First-principles data

Crystal; Symmetry; System; Theory; Remark; Result; lab value
zirconium titanium silicide (ZrTiSi4); P2_1/m, No. 11; -; DFT-PBE; -; volume 16 Å³/atom; -
magnesium zinc selenide (MgZnSe2); R3m, No. 160; (11-20)-oriented surface, t_film = 6.2 Å; HSE06@PBE; -; electron affinity 3.4 eV; -
Al2GaInSc4O12; R3, No. 146; -; MACE-MPA-0+D3(BJ) (machine-learned potential); -; elastic Debye temperature 653.2 K; -
KNaMg2F6; P4/mmm; Cs substituting for K, 1 in 4; PBE+D4; -; substitution energy 0.6 eV; -
(0001)-oriented quartz-type GeO2 surface; -; t_film = 7.6 Å; DFT-HSE06; -; electron affinity 5.1 eV; -
GaBSb2; R3m, No. 160; -; LAK; -; density of states within about 0.4 eV of the Fermi level 0.037 states/eV per atom; -
cubic ZrN; -; neutral native N interstitial (N_i), 32-atom host supercell, Zr-rich regime; rev-vdW-DF2; doubtful: it includes the strain energy of another functional's geometry; formation energy 7.3 eV; -
magnesium cadmium selenide (MgCdSe2); P3m1, No. 156; (11-20)-oriented surface, t_film = 6.5 Å; DFT-PBE; -; electron affinity 3.8 eV; -
Ta5Sb2As2; C2/m; -; r2SCAN+rVV10; doubtful: it includes the strain energy of another functional's geometry; formation energy -0.4 eV/atom; -
rhombohedral BN; -; two-dimensional structure, 1-layer slab; optB86b-vdW; -; ionization energy 5.9 eV; -
tungsten sulfide (WS2); P6_3/mmc, No. 194; two-dimensional structure, number of layers: 2; PBE+D3(BJ); -; hole mass (harmonic mean over directions) 0.883 m_e; -
NaSb; P21/c; (001) surface, 5.5 Å film; DFT-r2SCAN; -; calculated band gap 1.5 eV; bulk NaSb (P21/c): band gap = 0.82 eV
(11-20)-oriented Al2PAs surface; P3m1, No. 156; t_film = 11.9 Å; DFT-HSE06; -; ionization energy 5.9 eV; -
(100)-oriented Ge3C surface; P-4m2, No. 115; t_film = 5.4 Å; DFT-PBEsol; -; surface energy 1.1 J/m2; -
(010)-oriented TiGeSi surface; Imm2, No. 44; t_film = 3.5 Å; MACE-MPA-0 (machine-learned potential); doubtful; surface energy 1.2 J/m2; -
Ge5SiP6; -; two-dimensional structure; PW91; -; ionization energy 5.7 eV; -
(010)-oriented Se2SiO6 surface; P2_1/c, No. 14; t_film = 6.5 Å; DFT-HSE06; -; electron affinity 4.1 eV; -
zirconium titanium silicide (ZrTiSi2); Pmn2_1, No. 31; -; DFT (LDA); -; density of states within about 0.2 eV of the Fermi level 0.314 states/eV per atom; -
LiIrGa2 intermetallic; -; (110)-cut slab, thickness ≈ 8 Å, Cd substituted for the outermost Li; RPBE; -; work function 4.0 eV; -
scandium indium oxide (ScInO3); R3c, No. 161; (11-20)-oriented surface, t_film = 5.4 Å; DFT-PBEsol; -; surface energy 1.4 J/m2; -
wurtzite AlAs; P63mc; (11-20) surface, 10.0 Å film; DFT-PBEsol; -; "mean distance to the nearest neighbour 2.435 Å; distance between the film's outermost nuclei 8.424 Å; shortest distance between two atoms 2.403 Å"; -
zirconium titanium tin telluride (ZrTi2SnTe8); P2/m, No. 10; -; PBE+D3(BJ); -; "lattice constant a 6.373 Å; lattice constant b 7.819 Å; lattice constant c 6.763 Å"; -
Si2GeSn; P-4m2, No. 115; -; DFT-PBEsol; -; "lattice constant a 4.080 Å; lattice constant c 5.788 Å"; -
B2NP; R3m; (11-20) surface, 5.8 Å film; DFT (LDA); -; electron affinity 4.5 eV; -